Calculated properties

Neutral V_{Au} in AuSr₂ [Pnnm] (24-atom host supercell) was studied in DFT (PBEsol), where its DOS within ~0.4 eV of EF equals 0.703 states/eV per atom.
Ca₅Ge₃O [Fmmm] was studied in DFT (LDA), where its DOS within ~0.4 eV of EF equals 0.553 states/eV per atom.
Ag₅Pt₇ [Pmm2] was studied in r2SCAN+SOC, where its DOS within ~0.4 eV of EF equals 0.683 states/eV per atom.
Within HISS, In₂Cu₂PdPtZr₂ [P4̄m2] is found to have a DOS within ~0.4 eV of EF of 0.285 states/eV per atom.
A neutral Au-on-Pd antisite in ScPdAuZn [F-43m] (32-atom cell) was studied in DFT (LDA), where its DOS within ~0.4 eV of EF equals 0.484 states/eV per atom.
Ti6CuGa2 [P-62m] was studied in hybrid DFT (HSE06), where its DOS within ~0.4 eV of EF equals 0.714 states/eV per atom, its arithmetic mean of the Voigt and Reuss shear moduli equals 76.06 GPa, its Young's modulus (Voigt–Reuss–Hill average) equals 192.6 GPa, its second-order elastic constant C11 equals 231.7 GPa, its second-order elastic constant C12 equals 104.8 GPa and its second-order elastic constant C13 equals 86.09 GPa.
Within DFT (PBEsol), Nb8As3P5 [Cmm2] is found to have a DOS within ~0.4 eV of EF of 0.268 states/eV per atom.
Within vdW-DF-cx, Ga_{Ge} in La₂Cu₂GeSn [P6̄m2] (1 out of 4) is found to have a DOS within ~0.4 eV of EF of 0.600 states/eV per atom.
Within rev-vdW-DF2, Ta₃Zr₂Si₄ [P2₁/c] is found to have a DOS within ~0.4 eV of EF of 0.358 states/eV per atom.
La2Ta4Si3GeC2 [I4mm] was studied in optB86b-vdW, where its DOS within ~0.4 eV of EF equals 0.537 states/eV per atom.
Within DFT (r2SCAN), a neutral Zn interstitial in Sr2AgZn4Ga3 [P-4m2] (30-atom cell) is found to have a DOS within ~0.4 eV of EF of 0.384 states/eV per atom.
Mo_{Mn} (14-fold site) in Mn₁₂La [I4/mmm] (doped with 8.33% molybdenum) was studied in r2SCAN+rVV10 (remark: doubtful: the run may have ended in a false, metastable or unconverged electronic or spin state), where its DOS within ~0.4 eV of EF equals 1.086 states/eV per atom, its degree of spin polarisation around EF equals -31.75 %, its net μ_spin per cell equals 34.64 μB and its maximum local spin moment equals 3.587 μB.